monoclinic Si3CO8 (space group #5) was studied in PBEsol, where its E_mix (ref. SiO2 and CO2, both P1) equals 40.95 meV per atom.